{"formula": "amorphous HfO₂ with 6.7 OH per 100 Å² of surface", "case": "reaction C8H17S* + H* → OctSH at a full inhibitor layer of 1-octanethiol (bound by OctSH + OH* → C8H17S* + H2O; 4.2 per nm²), 1.19 nm² cell", "xc": "transition-state theory on r2SCAN+rVV10", "remark": "this method missed its lab check on layers' densities and losses; one patch of a glass that a learned potential made", "log10 of the rate constant of desorption of the gaseous product in s⁻¹ (250 °C)": 6.7}
{"formula": "bare TiN(100)", "case": "reaction C2H5* + H2 → C2H6 + H* at a full inhibitor layer of iodoethane (bound by EtI → C2H5* + I*; 1.7 per nm²), 1.78 nm² cell, gas at 10 Pa", "xc": "transition-state theory on r2SCAN+rVV10", "remark": "this method missed its lab check on layers' densities and losses", "log10 of the rate constant of desorption of the gaseous product in s⁻¹ (250 °C)": 10.9, "log10 of the reaction probability per collision (250 °C)": -7.4}
{"formula": "amorphous TiO₂ with 4.1 OH per 100 Å² of surface", "case": "reaction [C4H9O3P]H* + Ru(EtCp)2 → [C4H9O3P]Ru(EtCp)* + EtCpH (Ru(EtCp)2 = bis(ethylcyclopentadienyl)ruthenium) at a full inhibitor layer of butylphosphonic acid (bound by BuPO3H2 + OH* → PC4H10O3* + H2O; 3.4 per nm²), 1.46 nm² cell, gas at 10 Pa", "xc": "transition-state theory on optB88-vdW//r2SCAN+rVV10", "remark": "not checked against measurements; one patch of a glass that a learned potential made; with estimated vibrations", "log10 of the rate constant of desorption of the gaseous product in s⁻¹ (250 °C)": 4.9}
{"formula": "amorphous SiO₂ with 4.1 OH per 100 Å² of surface", "case": "reaction O-H* + Ru(EtCp)2 → O-Ru(EtCp)* + EtCpH (Ru(EtCp)2 = bis(ethylcyclopentadienyl)ruthenium) at a full inhibitor layer of hexamethyldisilazane (bound by SiMe3(NHSiMe3) + H* → SiC3H9* + SiC3H11N; 2.8 per nm²), less one molecule per cell,, 1.45 nm² cell, gas at 10 Pa", "xc": "transition-state theory on ωB97M-V//r2SCAN+rVV10", "remark": "not checked against measurements; one patch of a glass that a learned potential made; the slab has a lower form; with estimated vibrations", "log10 of the rate constant of desorption of the gaseous product in s⁻¹ (250 °C)": 10.5}
{"formula": "Cu2O(100) with 5.6 bridging OH per nm² (a model of copper's native oxide), carrying the product of O-H* + WF6 → O-WF5* + HF", "case": "reaction WF5* + H2 → WHF4* + HF, 1.43 nm² cell, gas at 10 Pa", "xc": "transition-state theory on r2SCAN+rVV10", "remark": "not checked against measurements; the path was followed in a higher electronic state", "log10 of the rate constant of desorption of the gaseous product in s⁻¹ (250 °C)": 10.4, "log10 of the reaction probability per collision (250 °C)": -17.7}
{"formula": "Cu(111) (clean surface)", "case": "reaction [CHO2]* + Ru(tmm)(CO)3 → [CHO2]Ru(tmm)(CO)2* + CO (Ru(tmm)(CO)3 = tricarbonyl(trimethylenemethane)ruthenium) at a full inhibitor layer of HCOOH (bound by HCOOH → CHO2* + ½ H2; 6.7 per nm²), less one molecule per cell,, 1.48 nm² cell, gas at 10 Pa", "xc": "transition-state theory on r2SCAN+rVV10", "remark": "not checked against measurements; with estimated vibrations", "log10 of the rate constant of desorption of the gaseous product in s⁻¹ (250 °C)": 4.5, "log10 of the reaction probability per collision (250 °C)": -13.3}
{"formula": "OH-covered wurtzite CoO(0001) (5.7 bridging OH/nm²) as a model for the native oxide on Co", "case": "reaction C4H12NOSi* + H2 → C4H13NOSi + H* at a full inhibitor layer of bis(dimethylamino)dimethylsilane (bound by SiMe2(NMe2)2 + H* → SiC4H12N* + C2H7N; 2.8 per nm²), 1.40 nm² cell, gas at 10 Pa", "xc": "transition-state theory on r2SCAN+rVV10", "remark": "this method missed its lab check on layers' densities and losses", "log10 of the rate constant of desorption of the gaseous product in s⁻¹ (250 °C)": 10.7, "log10 of the reaction probability per collision (250 °C)": -11.8}
{"formula": "rutile SnO₂(110) with 4.7 nm⁻² terminal OH and 4.7 nm⁻² bridging OH", "case": "reaction O-H* + MoO2Cl2 → O-MoO2Cl* + HCl at a full inhibitor layer of (dimethylamino)trimethylsilane (bound by SiMe3(NMe2) + H* → SiC3H9* + C2H7N; 2.3 per nm²), less one molecule per cell,, 1.29 nm² cell, gas at 10 Pa", "xc": "transition-state theory on r2SCAN+rVV10", "remark": "not checked against measurements; sensitive to the slab's thickness; with estimated vibrations", "log10 of the rate constant of desorption of the gaseous product in s⁻¹ (400 °C)": 13.0, "log10 of the reaction probability per collision (400 °C)": -2.0}
{"formula": "amorphous Si₃N₄ with surface densities of 4.3 NH₂ and 4.3 NH per nm²", "case": "reaction NH2* + OctPO3H2 → C8H18O3P* + NH3 (OctPO3H2 = octylphosphonic acid), 2.33 nm² cell, gas at 10 Pa", "xc": "transition-state theory on HSE06-D3(BJ)//r2SCAN+rVV10", "remark": "not checked against measurements; its edge-sharing tetrahedra may be unusually reactive; one patch of a glass that a learned potential made; other bonds change too; the slab has a lower form", "log10 of the rate constant of desorption of the gaseous product in s⁻¹ (250 °C)": 9.8}
{"formula": "W(110) (clean surface)", "case": "reaction [C6H5N]H* + Al(iBu)3 → [C6H5N]Al(iBu)2* + isobutane (Al(iBu)3 = triisobutylaluminium) at a full inhibitor layer of aniline (bound by aniline → C6H6N* + ½ H2; 2.7 per nm²), 1.48 nm² cell, gas at 10 Pa", "xc": "transition-state theory on r2SCAN+rVV10", "remark": "not checked against measurements; with estimated vibrations", "log10 of the rate constant of desorption of the gaseous product in s⁻¹ (250 °C)": 9.9, "log10 of the reaction probability per collision (250 °C)": -3.6}
{"formula": "bare Ru(0001)", "case": "reaction C9H22NO3Si* → C9H21NO3Si + H* at a full inhibitor layer of (3-aminopropyl)triethoxysilane (bound by APTES → SiC9H22NO3* + ½ H2; 1.3 per nm²), 1.57 nm² cell", "xc": "transition-state theory on r2SCAN+rVV10", "remark": "this method missed its lab check on layers' densities and losses", "log10 of the rate constant of desorption of the gaseous product in s⁻¹ (250 °C)": -12.0}
{"formula": "Ge(100)-(2×1) with H-Ge-Ge-H surface dimers (one H per dimer atom)", "case": "reaction Ge-H* + Si2H6 → Ge-SiH2(SiH3)* + H2, 1.28 nm² cell, gas at 10 Pa", "xc": "transition-state theory on optB88-vdW//r2SCAN+rVV10", "remark": "not checked against measurements; other bonds change too", "log10 of the rate constant of desorption of the gaseous product in s⁻¹ (250 °C)": 12.7}
{"formula": "Pt(111) (clean surface)", "case": "reaction C5H4N* + H2O → pyridine + OH* at a full inhibitor layer of pyridine (bound by pyridine → C5H4N* + ½ H2; 4.2 per nm²), 1.67 nm² cell, gas at 10 Pa", "xc": "transition-state theory on r2SCAN+rVV10", "remark": "this method missed its lab check on layers' densities and losses", "log10 of the rate constant of desorption of the gaseous product in s⁻¹ (250 °C)": 11.5, "log10 of the reaction probability per collision (250 °C)": -16.0}
{"formula": "dimerized (100) face of Si₀.₅Ge₀.₅ (2×1 reconstruction, every dimer atom singly H-terminated)", "case": "reaction Ge-H* + Hf(NEtMe)4 → Ge-Hf(NEtMe)3* + HNEtMe (Hf(NEtMe)4 = tetrakis(ethylmethylamido)hafnium), 1.22 nm² cell, gas at 10 Pa", "xc": "transition-state theory on ωB97M-V//r2SCAN+rVV10", "remark": "not checked against measurements; one random arrangement of the alloy", "log10 of the rate constant of desorption of the gaseous product in s⁻¹ (250 °C)": 13.0}